Calculated properties

At the DFT-PBEsol level, the band of the Si-O stretch of OH bonded to Hf and Si (one mode per cell) at the reacting site before the step O-HfCl3* + Me2NNH2 → O-HfCl2(NHNMe2)* + HCl (earlier: HfCl4 binds at O-H and loses Cl as HCl) on hydroxylated α-cristobalite SiO2(101) (single silanols, 4.9 OH/nm²) (1.6 nm² cell) (remark: such values missed their lab check in r2SCAN+rVV10; less sure, as it couples to atoms that were held) shows a harmonic frequency ω of 807 cm⁻¹.
According to RPBE//r2SCAN+rVV10, the reaction O(surface) + 1/2 S2(g) → S(surface) + 1/2 O2(g) on initially bare tetragonal SrTiO3(001), TiO2-ended, after replacing 5.0 O per nm² by S (1.21 nm² cell) (remark: not checked against measurements; a rebuilt layer, which a real surface needn't reach) has a mean energy of reaction for building up this coverage from zero of 1.41 eV.
According to DFT (r2SCAN), silicon at the carbon position in ZrC (zirconium carbide) in Fm-3m (rich limits set by the pure elements or spontaneous vacancies, ignoring other compounds) (remark: not checked against measurements) has a heat of solution of bulk silicon at the Zr-rich limit of 1.62 eV and a heat of solution of bulk silicon at the C-rich limit of 2.77 eV.
According to detailed balance with unit sticking on RPBE//rev-vdW-DF2, AlCl adsorbed on the ZrAl3(110) surface, D0₂₃ structure, Al-terminated (remark: the same calculation in rev-vdW-DF2 missed its lab check on binding energies; some starts fell apart, so it may be short-lived) has a log10 of the desorption rate constant in s⁻¹ at 200 °C of -0.9, a log10 of the desorption rate constant in s⁻¹ at 300 °C of 1.9 and a log10 of the desorption rate constant in s⁻¹ at 400 °C of 3.9.
At the hybrid DFT (HSE06) level, aluminum at the silicon position complexed with fluorine at the oxygen position in zircon-type ZrSiO4 (charge -1, spin 1/2, about Cs symmetry, nucleus: Si with 4 O at 1.61 to 1.63 Å, 3.67 Å from the atom with the most spin, mean of 2 alike) (remark: the isotropic part lacks core polarization) shows a weakest principal silicon-29 hyperfine coupling of 0.08 MHz, an intermediate-magnitude principal value of the ²⁹Si hyperfine tensor of 0.85 MHz and a ²⁹Si HF tensor principal value Aii (largest in magnitude) of -1.34 MHz.
According to r2SCAN+rVV10//rev-vdW-DF2, the CH2 + O → CH + OH reaction with all species adsorbed on Rh(100) (remark: the same calculation in rev-vdW-DF2 missed its lab check) has an Ea relative to separately adsorbed reactants of 1.00 eV.
At the DFT (r2SCAN) level, Pca2₁ Hf0.5Zr0.5O2 with 6.25% Al on cation sites and 3.12% F on anion sites (stress-free, one quasi-random Hf15Zr15Al2O62F2 cell, single domain, axis 1 the long one and 3 along the polarization as counted from fluorite) (remark: not checked against measurements) shows a second-order elastic constant C44 of 84 GPa, a second-order elastic constant C55 of 72 GPa and a second-order elastic constant C66 of 109 GPa.
At the DD-PBE0 on HSE06 geometries level, C on As's site next to a vacancy of As in zinc-blende GaAs in F-43m (charge +1, spin 1/2, about Cs symmetry, nucleus: As with 4 Ga at 2.44 to 2.47 Å, 2.44 Å from the atom with the most spin) (remark: this charge is never the stable one; the isotropic part lacks core polarization) shows a ⁷⁵As isotropic hyperfine coupling constant a_iso of 15.2 MHz and an axial hyperfine interaction parameter b for ⁷⁵As (where A∥ = a + 2b) of 14.0 MHz.